DFT results

amorphous Al2O3 with 7.2 OH per nm², C atom (bonded to 2 H, C and Al; C-C 1.54 Å, C-Al 2.02 Å) of intact adsorbed AlEt3, coverage 0.90 per nm² / r2SCAN ΔSCF on r2SCAN+rVV10 geometries (remark: its lab check passed, but had no case like this; one small patch, and a learned potential made the glass; the surface is metastable, as it has a lower form) / core-level C 1s binding energy (from the vacuum level of the adsorbate-free surface, calibrated to one measured line): 288.11 eV
a free-standing (111) film of 2 cation layers cut from cubic P-43m ZrO2, bare / LDA on r2SCAN+rVV10 geometries (remark: not checked against measurements) / energy of the crystal that it was cut from relative to the bulk monoclinic (P21/c) phase: 65.1 meV per cation